Calculated properties

| compound | symmetry | case | method | remark | result |
|---|---|---|---|---|---|
| CoNiCu | I4mm | - | HISS | without LO-TO splitting | highest-frequency Γ mode without LO–TO splitting 249 cm-1 |
| Ti₂Sn | I4/mmm | in the unit cell of Hf₂Sn | HSE06 | - | D(E) averaged from about 0.2 eV below to about 0.2 eV above E_F 1.015 states/eV per atom; ⟨v_F⟩ 1.941 10⁵ m/s |